DFT results

- Al1 Fe1 (No. 221), APB on (110), rigid-body shift (1/2)[1-11]: DFT (r2SCAN) (remark: this method missed its lab check) fault energy per unit area 107 mJ/m²
- AlN (P63mc), I2 stacking fault on (0001), with 10×10²⁰ free electrons per cm³: DFT (r2SCAN) (remark: not checked against measurements) fault energy per unit area -37.2 mJ/m²
- RuAl (Pm-3m), antiphase boundary on (110), with a shift of 1/2[1-11], after sliding sideways from the ideal structure, under 3% compressive strain along the plane's normal, counting the work against that constant stress: RPBE on r2SCAN geometries (remark: the same calculation in r2SCAN missed its lab check) fault energy per unit area 755 mJ/m²
- Pt (No. 225), four-layer hexagonal inclusion on (111), for the two interfaces together: DFT (r2SCAN) (remark: not checked against measurements) fault energy per unit area 707 mJ/m², unrelaxed fault energy 788 mJ/m²
- Cu3Au (Pm-3m), coherent twin boundary on (111), under 3% tensile strain along the plane's normal, counting the work against that constant stress: RPBE on r2SCAN geometries (remark: not checked against measurements) fault energy per unit area 11.6 mJ/m²
- In1 N1 (No. 186), I_1 stacking fault on (0001), 2% biaxial compressive strain in the plane: LDA on r2SCAN geometries (remark: not checked against measurements) fault energy per unit area 26.7 mJ/m²
- Zn (No. 194), (0001) I2 intrinsic stacking fault: PBEsol on r2SCAN geometries (remark: not checked against measurements) fault energy per unit area 139 mJ/m²
- Ge (No. 227), (111) extrinsic stacking fault: DFT (r2SCAN) (remark: not checked against measurements) fault energy per unit area 72.7 mJ/m², unrelaxed fault energy 76.4 mJ/m²
- BN (F-43m), antiphase boundary on (110), after sliding sideways from the ideal structure: HSE06 on r2SCAN geometries (remark: not checked against measurements) fault energy per unit area 6112 mJ/m²
- In1 P1 (No. 186), inversion domain boundary described by Holt's model, with (10-10) boundary plane,, after a lateral shift from the ideal structure: HSE06 on r2SCAN geometries (remark: not checked against measurements) fault energy per unit area 467 mJ/m²
- ISF on (111) in a chemically disordered fcc Cu0.917Pt0.083 alloy, in the absence of segregation: PBEsol on r2SCAN geometries (remark: the same calculation in r2SCAN missed its lab check) SFE 61.1 mJ/m²
- As1 In1 (No. 216), intrinsic stacking fault (ISF) on (111), short supercell: HSE06 on r2SCAN geometries (remark: the same calculation in r2SCAN missed its lab check on alloys) fault energy per unit area 25.6 mJ/m²
- Be1 O1 (No. 186), (0001) I2 intrinsic stacking fault, 2% biaxial compressive strain in the plane: LDA on r2SCAN geometries (remark: not checked against measurements) fault energy per unit area 45.5 mJ/m²
- Ta (No. 229), CTB on (112), at +2% equibiaxial in-plane strain, after lateral sliding from ideal registry: DFT (r2SCAN) (remark: not checked against measurements) fault energy per unit area 248 mJ/m²
- C (No. 227), intrinsic stacking fault (ISF) on (111), 2×10²⁰ h⁺/cm³ in the valence band: LDA on r2SCAN geometries (remark: not checked against measurements) fault energy per unit area 267 mJ/m²
- Be1 Cu1 (No. 221), APB on (112), rigid-body shift (1/2)[11-1]: LDA on r2SCAN geometries (remark: the same calculation in r2SCAN missed its lab check) fault energy per unit area 396 mJ/m²
- Sc (No. 194), (0001) I2 intrinsic stacking fault: RPBE on r2SCAN geometries (remark: not checked against measurements) fault energy per unit area 165 mJ/m²
- ZnS (P63mc), extrinsic stacking fault on (0001): HSE06 on r2SCAN geometries (remark: not checked against measurements) fault energy per unit area -9.6 mJ/m²
- Al1 As1 (No. 216), intrinsic stacking fault (ISF) on (111), electron concentration 2×10²⁰ cm⁻³: HSE06 on r2SCAN geometries (remark: not checked against measurements) fault energy per unit area 28.9 mJ/m²
- ISF on (111) in a chemically disordered fcc Cu0.917Ti0.083 alloy, in the absence of segregation: DFT (r2SCAN) (remark: this method missed its lab check; a lower, probably false magnetic state was set aside; this method probably overstates the magnetism) SFE 33.6 mJ/m²
- MoSi2 (I4/mmm), stacking fault on (110), with a shift of 1/4[1-11], under 2% compressive biaxial strain in the plane: DFT (r2SCAN) (remark: this method missed its lab check) fault energy per unit area 403 mJ/m²
- Al1 Rh1 (No. 221), APB on (110), displacement vector 1/2[1-11], after lateral sliding from the ideal structure, 2% in-plane biaxial tensile strain: DFT (r2SCAN) (remark: this method missed its lab check) fault energy per unit area 784 mJ/m²
- Ga1 Sb1 (No. 216), CTB on (111), rotation twin, with 2×10²⁰ mobile holes per cubic centimetre: DFT (r2SCAN) (remark: not checked against measurements) fault energy per unit area 22.7 mJ/m²
- Ni3 Si1 (No. 221), APB on (111), rigid-body shift (1/2)[1-10]: PBEsol on r2SCAN geometries (remark: the same calculation in r2SCAN missed its lab check) fault energy per unit area 552 mJ/m²